According to PET-OMAD-S (machine-learned potential), silicon on the gallium site (Si_Ga) (site 3 of 3) in Ga3Al2As4Sb [Cm, monoclinic] (site fraction 1/9) has a substitution energy of 0.85 eV.

At the PBEsol level, the (11-20) surface of InGaSbAs [P3m1] (8.5 Å film) (remark: doubtful: it includes the strain energy of another functional's geometry) shows a surface energy of 0.32 J/m2.

According to PBEsol, Nb2WMo [Pmm2] has a density of states within about 0.4 eV of the Fermi level of 0.677 states/eV per atom.

At the HSE06@PBE level, a nanosheet of MoSeTe [P63mc, hexagonal] (thickness of 2 layers) (remark: doubtful) shows an ionization energy of 4.30 eV.

At the PBE level, silicon on the gallium site (Si_Ga) in GaAl3PAs3 [R3m, rhombohedral] (site fraction 1/4) shows a substitution energy of 1.41 eV.

At the PBEsol level, a substitutional nitrogen dopant (N_Si) in hexagonal diamond Si (6.25% N doping, -1.5% biaxial strain in the (0001) plane) shows a lattice constant a of 3.769 Å, a lattice constant c of 6.107 Å, a mean distance from the doped site to its 4 nearest neighbours of 2.031 Å and a change in volume per atom of -4.162 %.

According to rev-vdW-DF2, antimony on the selenium site (Sb_Se) (site 2 of 3) in TaMoSe3Te [P3m1, trigonal] (Sb doping level: 3.7%) (remark: doubtful: the cells may differ in a second way, such as a distortion that only some of them made, so their differences needn't come from the stated change) has a lattice constant a of 3.415 Å, a lattice constant c of 13.36 Å, a mean distance from the doped site to its 3 nearest neighbours of 2.816 Å and a change in volume per atom of 0.050 %.

At the PBE level, phosphorus on the nitrogen site (P_N) (next to 6 Mo) in NbMoCN [P3m1, trigonal] (site fraction 1/8) shows a density of states within about 0.4 eV of the Fermi level of 0.438 states/eV per atom.

According to LDA, HfSi2N4 [Pm, monoclinic] has a calculated band gap of 2.38 eV.

At the PBE level, a (100)-oriented surface of LaNi2Ge2 [I4/mmm, tetragonal] (8.3 Å thick layer) (remark: doubtful: it includes the strain energy of another functional's geometry) shows a surface energy of 1.18 J/m2.

According to PBEsol, the (100) surface of CeCu2Ge2 [I4/mmm] (8.2 Å film) has a mean distance to the nearest neighbour of 2.528 Å, a distance between the film's outermost nuclei of 6.479 Å and a shortest distance between two atoms of 2.370 Å.

At the revPBE level, a (100) thin film of HfTiSi2 (around 7 Å in thickness, indices relative to the ordered structure's axes, outermost Ti exchanged for Zr) shows an ionization energy of 3.09 eV.

At the HSEsol level, a (110)-oriented surface of NaLaO2 [I41/amd, tetragonal] (6.8 Å thick layer) shows a calculated band gap of 3.15 eV.

According to PBEsol, the (101) surface of Nb4CoSi [P4/mcc] (3.9 Å film) has a mean distance to the nearest neighbour of 2.482 Å, a distance between the film's outermost nuclei of 2.610 Å and a shortest distance between two atoms of 2.341 Å.

At the LDA level, a (110)-oriented surface of TaMn2Al [Fm-3m, cubic] (8.4 Å thick layer) shows a work function of 4.62 eV.

At the PBEsol level, WMo2Ge6 [C2/m, monoclinic] shows a lattice constant a of 8.822 Å, a lattice constant b of 3.297 Å and a lattice constant c of 9.895 Å.